harmonic transition-state theory on RPBE//rev-vdW-DF2 predicts that the reaction Ru(EtCp)(dmpd)* → Ru(cyclo[C(CHCH3)CHCHCHCH])(dmpd)* + H* on Ru(0001) precovered with 5.0 O per nm² (1.59 nm² cell, dmpd: 2,4-dimethylpentadienyl) (remark: the barrier may be too high, as the path starts above the reactants' lowest state; may be too fast, as any rise to the separated fragments isn't counted; the reactant is unbound in this method, so this means little) has a log10 of the forward rate constant in s⁻¹ (200 °C) of 1.2, a log10 of the forward rate constant in s⁻¹ (300 °C) of 3.1 and a log10 of the forward rate constant in s⁻¹ (400 °C) of 4.5.

harmonic transition-state theory on RPBE//rev-vdW-DF2 gives the bond scission of adsorbed N(CH3)2 that gives CH3NCH2* and H* on iridium (111) a log10 of the forward rate constant in s⁻¹ (200 °C) of 8.9, a log10 of the forward rate constant in s⁻¹ (300 °C) of 9.6, a log10 of the forward rate constant in s⁻¹ (400 °C) of 10.1 and a log10 of the backward rate constant in s⁻¹ (300 °C, per site at unit coverages) of 5.1.

harmonic transition-state theory on optB88-vdW//rev-vdW-DF2 predicts that the reaction Mo(acac)* + O* → Mo(CH3C(O)CC(CH3)O)* + OH* on Mo(110) (acac: acetylacetonate) (remark: the same calculation in rev-vdW-DF2 missed its lab check on barriers; the barrier may be far too high, as the path may not begin at the reactant's lowest pose) has a log10 of the forward rate constant in s⁻¹ (200 °C, per site at unit coverages) of -5.2, a log10 of the forward rate constant in s⁻¹ (300 °C, per site at unit coverages) of -2.0, a log10 of the forward rate constant in s⁻¹ (400 °C, per site at unit coverages) of 0.2 and a log10 of the backward rate constant in s⁻¹ (300 °C, per site at unit coverages) of 4.0.

harmonic transition-state theory on RPBE//rev-vdW-DF2 predicts that the reaction CO* → C* + O* on Si-terminated C54-TiSi2(111) (remark: the surface itself rearranges; a much lower path may exist; only an estimate, as no saddle converged) has a log10 of the forward rate constant in s⁻¹ (200 °C) of -2.1, a log10 of the forward rate constant in s⁻¹ (300 °C) of 0.4, a log10 of the forward rate constant in s⁻¹ (400 °C) of 2.1, a log10 of the backward rate constant in s⁻¹ (300 °C, per site at unit coverages) of -4.5 and a log10 of the reaction probability per collision from the gas (300 °C) of -8.1.

harmonic transition-state theory on r²SCAN+rVV10//rev-vdW-DF2 predicts that the NH3 + Cl → NH2 + HCl reaction with all species adsorbed on Rh(211) (remark: the same calculation in rev-vdW-DF2 missed its lab check on barriers; only an estimate, as no saddle converged; the slab's lower magnetic state isn't used; a reactant or product has no intact minimum) has a log10 of the forward rate constant in s⁻¹ (200 °C, per site at unit coverages) of -6.8, a log10 of the forward rate constant in s⁻¹ (300 °C, per site at unit coverages) of -3.6 and a log10 of the forward rate constant in s⁻¹ (400 °C, per site at unit coverages) of -1.3.